SiCl overlayer on NiSi(111) with both Ni and Si exposed, cell cross-section 1.16 nm^2 / rev-vdW-DF2 (remark: not checked against measurements; the surface itself rearranges) / average formation energy per adsorbate at a coverage of 5.2 nm⁻², relative to gas-phase SiH4, HCl and H2 -1.42 eV